ordered CdSnP$_{0.5}$Sb$_{1.5}$ (space group C2), Pb at the Sn position, 1/8 substitution by MS1 (remark: doubtful: it includes the strain energy of another functional's geometry) => substitutional energy 0.42 eV
WPO$_{5}$ (space group C2/c), Se at the O position (site 3 of 3), 1/20 substitution by DFT-PBEsol => substitutional energy 3.91 eV
La$_{2}$Ni$_{3}$IrSn$_{4}$ (space group C222), Pb at the Sn position (site 2 of 3), 1/12 substitution by DFT-HSE06 => substitutional energy 0.74 eV
In$_{5}$N$_{2}$As$_{3}$ (space group Cm), S at the N position, 1/6 substitution by DFT-PBEsol => substitutional energy -1.54 eV
CaTlTeI, S at the I position in a sheet, 1/9 substitution by SevenNet-l3i5 (machine-learned potential) => substitutional energy 0.81 eV
In$_{6}$GaP$_{7}$ (space group P1), S at the P position (site 2 of 4), 1/14 substitution by DFT-HSE06 (remark: doubtful: it includes the strain energy of another functional's geometry) => substitutional energy 0.65 eV
Mg$_{2}$MnO$_{3}$ (space group C2/m), Li at the Mg position, 1/8 substitution by DFT-HSE06 => substitutional energy 1.60 eV
ScRhTe (space group F-43m), Co at the Rh position, 1/8 substitution by DFT-r2SCAN => substitutional energy 1.33 eV
Sr$_{4}$SbP$_{2}$ (space group I-42d), Ge at the Sb position, 1/4 substitution by DFT-HSE06 => substitutional energy 1.61 eV
BaSrCl4 (space group R-3m), I substituting for Cl (10-fold site), 1 in 16 by DFT-r2SCAN => substitutional energy 1.47 eV
ordered Sc$_{0.2}$In$_{0.6}$Ga$_{0.2}$N (space group Imm2), Al at the In position (site 1 of 3), 1/15 substitution by DFT-HSE06 (remark: doubtful: it includes the strain energy of another functional's geometry) => substitutional energy -2.90 eV
Au5Sn (space group R32), Re substituting for Au (next to 10 Au and 2 Sn), 1 in 20 by MS1 (remark: doubtful: it includes the strain energy of another functional's geometry) => substitutional energy 2.46 eV
CaMg2Pd9 (space group P4/mmm), Au substituting for Pd (site 3 of 4), 1 in 18 by DFT-PBEsol => substitutional energy -0.24 eV
Sc2In3AlN6 (space group P2/m), O substituting for N (next to 2 Al, 3 In and 1 Sc), 1 in 12 by r²SCAN+rVV10 (remark: doubtful: it includes the strain energy of another functional's geometry) => substitutional energy -1.88 eV
CoPtZn$_{2}$ (space group P4/mmm), Ni at the Zn position, 1/16 substitution by DFT-PBEsol => substitutional energy 0.62 eV
Ca$_{2}$Ni$_{3}$AlSi$_{4}$ (space group P-4m2), Hg at the Al position, 1/4 substitution by PET-MAD-S 1.6 (machine-learned potential) => substitutional energy 1.36 eV